Simulation summary

Formula; Space group; Case; Method; Remark; Result
As₄Se₃; R-3m; +1.5% uniaxial strain along [1-100], other dimensions held; BEEF-vdW; -; "strain energy 1.614 meV atom⁻¹; uniaxial stress (tension positive) 1.408 GPa"
CsPbBr3; I4/mcm; +1.6% biaxial strain in the (110) plane, other dimensions held; r2SCAN meta-GGA; -; "strain energy 3.410 meV atom⁻¹; avg. in-plane stress (+ = tension) 0.803 GPa"
Hf₃Fe₂Ni; P4/mmm; +3% uniaxial strain along [100]; WC; doubtful; strain energy 9.042 meV atom⁻¹
ZnCd₃SSe₂Te; Cm; +1% uniaxial strain along [010]; PET-OMat-S (machine-learned potential); -; "strain energy 0.420 meV atom⁻¹; uniaxial stress (tension positive) 0.465 GPa"
InGa3N4; P-4m2; +2.25% uniaxial strain along [100]; PET-OMat-S+D3(BJ) (machine-learned potential); -; "strain energy 4.502 meV atom⁻¹; uniaxial stress (tension positive) 5.010 GPa"
Sn₃S₂Se₄; Cm; +1.5% biaxial strain in the (001) plane; r2SCAN+D3(BJ); -; "strain energy 2.424 meV atom⁻¹; avg. in-plane stress (+ = tension) 0.979 GPa"
Co₃NiSi₈; Pm-3m; +4.5% biaxial strain in the (110) plane, other dimensions held; GFN1-xTB (tight binding); -; "strain energy 46.83 meV atom⁻¹; avg. in-plane stress (+ = tension) 10.37 GPa"
In₅AlAs₆; P3m1; -2.25% uniaxial strain along [1-100], other dimensions held; DFT (PBEsol); -; "strain energy 4.067 meV atom⁻¹; uniaxial stress (tension positive) -2.192 GPa"
LiVTe₂; P6₃/mmc; +2% biaxial strain in the (0001) plane; r2SCAN meta-GGA; -; "strain energy 6.271 meV atom⁻¹; avg. in-plane stress (+ = tension) 2.265 GPa"
In2Al2N3Sb; Pm; -1.5% biaxial strain in the (100) plane; PET-OMat-S (machine-learned potential); -; "strain energy 4.812 meV atom⁻¹; avg. in-plane stress (+ = tension) -3.078 GPa"
Mg₂Al₂Te₄Se; P-3m1; +1% uniaxial strain along [1-100], other dimensions held; HSE06+D3; doubtful: the run may have ended in a false, metastable or unconverged electronic or spin state; "strain energy 0.764 meV atom⁻¹; uniaxial stress (tension positive) 0.835 GPa"
TlHfS₂Cl; P2₁/m; -3% uniaxial strain along [010]; PET-OMAD-S (machine-learned potential); -; "strain energy 5.783 meV atom⁻¹; uniaxial stress (tension positive) -2.469 GPa"
SnSi₂; P3m1; +1.2% biaxial strain in the (0001) plane; DFT (PBEsol); -; "strain energy 2.992 meV atom⁻¹; avg. in-plane stress (+ = tension) 1.677 GPa"
TiWVC₃; P3m1; +1% biaxial strain in the (10-10) plane; PET-OMAD-S (machine-learned potential); -; "strain energy 2.841 meV atom⁻¹; avg. in-plane stress (+ = tension) 4.809 GPa"
hexagonal close-packed Al; -; +1.6% uniaxial strain along [0001], other dimensions held; HSE06 hybrid DFT; doubtful; strain energy 2.027 meV atom⁻¹
PtNiCuAl₃; P3m1; +1.2% uniaxial strain along [1-100]; r2SCAN+rVV10; doubtful; strain energy 0.509 meV atom⁻¹
Ba2ScBiO6; R-3; +2% biaxial strain in the (0001) plane, other dimensions held; HSE06 hybrid DFT; doubtful; "strain energy 11.71 meV atom⁻¹; avg. in-plane stress (+ = tension) 6.131 GPa"
Ag₂CdSiSe₃Te; Cm; +3% biaxial strain in the (100) plane; PET-OMAD-S (machine-learned potential); -; "strain energy 11.51 meV atom⁻¹; avg. in-plane stress (+ = tension) 2.326 GPa"
CuMoO₄-III; P-1; -4.5% biaxial strain in the (010) plane, other dimensions held; PET-OMat-S (machine-learned potential); not the ground state; "strain energy 38.08 meV atom⁻¹; avg. in-plane stress (+ = tension) -12.95 GPa"
Mg₂Zn₂STe₃; Pmm2; +1% uniaxial strain along [100]; PBEsol+U; -; "strain energy 0.390 meV atom⁻¹; uniaxial stress (tension positive) 0.505 GPa"
SrZn2F6; C2/m; +2.4% biaxial strain in the (001) plane, other dimensions held; SevenNet-l3i5+D3(BJ) (machine-learned potential); -; "strain energy 7.280 meV atom⁻¹; avg. in-plane stress (+ = tension) 3.100 GPa"
AlP; P4₂/mnm; +0.5% biaxial strain in the (100) plane; DFT (PBEsol); -; "strain energy 0.361 meV atom⁻¹; avg. in-plane stress (+ = tension) 0.571 GPa"
CsK3H4; I4/mmm; +1.6% biaxial strain in the (001) plane; PET-OMat-S+D3(BJ) (machine-learned potential); -; "strain energy 1.263 meV atom⁻¹; avg. in-plane stress (+ = tension) 0.497 GPa"
Fr₂NaGaCl₅F; I4mm; +1.8% shear strain between [110] and [001]; DFT (PBEsol); -; "strain energy 0.405 meV atom⁻¹; shear stress 0.295 GPa"